a Ga dangling bond (backed by two As and one O) near the interface of Al2O3 on cation-terminated In0.5Ga0.5As(001), 0.5 Å into the In0.5Ga0.5As from interface 2, the lower cation-terminated (001) face of In0.5Ga0.5As against Al2O3, total charge -1, reaction: Ga-H → H in one of that atom's back bonds | DFT-r2SCAN (remark: one path at one site in one model; the bonds that change differ from those named; not checked against measurements) | energy of the initial state relative to the neutral passivated site alone and an electron at the conduction edge of In0.5Ga0.5As: 0.86 eV | energy of the transition state relative to the neutral passivated site alone and an electron at the conduction edge of In0.5Ga0.5As: 2.12 eV | energy of the final state relative to the neutral passivated site alone and an electron at the conduction edge of In0.5Ga0.5As: 1.71 eV